Computed values

amorphous indium gallium zinc oxide with an atomic ratio of In:Ga:Zn = 1:3:2, H atom (neighbours Zn at 1.60 Å (which has 4 O); nearest O at 2.52 and 2.56 Å) with the most spin in its sphere at interstitial H (charge 0; as H on metal; nearest metals Zn at 1.6 Å, Ga at 2.5 Å, Zn at 2.8 Å, Ga at 3.0 Å and In at 3.2 Å)
functional: HSE06 on r2SCAN geometries
remark: a learned potential made the glass; the structure isn't a minimum in HSE06; this form is never the stable one in HSE06
s-projected atomic spin population (PAW sphere): 0.242 electrons

gaseous HfCp(OMe)3, name: (cyclopentadienyl)trimethoxohafnium
functional: PBE0-D3(BJ)//ωB97X-D3(BJ)
remark: not checked against measurements
vertical ionization energy: 8.47 eV
first adiabatic ionization energy: 7.94 eV